Crystal  Symmetry  System  Theory  Remark  Result  measured
triclinic Ga$_2$Se$_2$Te  P1  +2.4% biaxial strain parallel to (001)  HSE06 hybrid DFT  -  theoretical smallest direct gap 1.967 eV  -
monoclinic Ba$_2$GeO$_2$S$_2$  P2$_1$/m  -  HSE06 hybrid DFT  -  theoretical smallest direct gap 4.046 eV  -
monoclinic I$_6$NaTa  C2/m  -  PBE0  -  theoretical smallest direct gap 2.537 eV  -
21H-CSi  -  +3% biaxial strain parallel to (0001)  DFT-LDA  -  theoretical smallest direct gap 2.622 eV  unstrained CSi (cubic, F-43m): smallest direct gap 6.0 eV (300 K)
orthorhombic BeHg$_3$S$_4$  Amm2  -  DFT (PBEsol)  -  theoretical smallest direct gap 0.167 eV  -
trigonal AlAs$_2$Ga$_2$P  P3m1  -  HSE06 hybrid DFT  -  theoretical smallest direct gap 1.601 eV; hole mass (harmonic mean over directions) 0.240 m_e  -
orthorhombic AlCuTe$_2$  Pmn2$_1$  -  AM05  -  theoretical smallest direct gap 0.269 eV  AlCuTe2 (I-42d): band gap 2.06 eV (approximate)
Cu3AsS3Se  Cm  -2.25% biaxial strain in the (010) plane  HSE06 hybrid DFT  doubtful  theoretical smallest direct gap 0.729 eV  -
Y2ZnSnO6  C2/m  at 2.5 GPa  DD-RSH-CAM  -  theoretical smallest direct gap 5.793 eV; median energy of the optical transitions 11.76 eV  -
rhombohedral BePb$_3$S$_2$Se$_2$  R3m  -  r2SCAN+rVV10  -  theoretical smallest direct gap 1.753 eV  -
orthorhombic AsO$_8$SbSc$_2$  Cmmm  -  DFT (PBEsol)  -  theoretical smallest direct gap 1.142 eV  -
monoclinic Ge$_3$PbSe$_2$Sn$_4$Te$_6$  Pm  -  HSE06 hybrid DFT  -  theoretical smallest direct gap 0.446 eV  -
monoclinic Cs$_2$I$_4$Zn  P2$_1$/m  -  RS-DDH  -  theoretical smallest direct gap 5.164 eV  -
cubic LiNbOsSn  F$\bar{4}$3m  -  DFT-LDA  -  theoretical smallest direct gap 1.329 eV  -
V2MoO8  Cmm2  -  r2SCAN meta-GGA  -  theoretical smallest direct gap 1.599 eV  -
triclinic OSe$_3$Te  P1  under 2 GPa pressure  HSE06 hybrid DFT  -  theoretical smallest direct gap 1.911 eV  -